According to HSE06, cubic LaCu5 in F-43m, #216 (remark: without LO-TO splitting) has a maximum zone-center phonon frequency (no LO-TO splitting) of 248 cm-1. At the MACE-MPA-0 (machine-learned potential) level, hexagonal HfFeGe in P63/mmc, #194 (remark: without LO-TO splitting) shows a maximum zone-center phonon frequency (no LO-TO splitting) of 251 cm-1. According to PET-OMat-S (machine-learned potential), YCuSTe in P21/c (remark: without LO-TO splitting) has a maximum zone-center phonon frequency (no LO-TO splitting) of 288 cm-1. According to PBEsol, Ag2CdGeO3Se in Cm (remark: without LO-TO splitting) has a maximum zone-center phonon frequency (no LO-TO splitting) of 696 cm-1. According to rev-vdW-DF2, orthorhombic SbPOCl8 in Pnma, #62 (remark: without LO-TO splitting) has a maximum zone-center phonon frequency (no LO-TO splitting) of 1117 cm-1. According to PBEsol, tetragonal Na2GeMoN4 in I-4, #82 (remark: without LO-TO splitting) has a maximum zone-center phonon frequency (no LO-TO splitting) of 959 cm-1. At the rVV10 level, monoclinic C10H6B2F4N4 in C2/m, #12 (remark: without LO-TO splitting) shows a maximum zone-center phonon frequency (no LO-TO splitting) of 3382 cm-1. At the PET-OMat-S (machine-learned potential) level, monoclinic Pb2CaB2Se6 in C2/m, #12 (remark: without LO-TO splitting) shows a maximum zone-center phonon frequency (no LO-TO splitting) of 721 cm-1.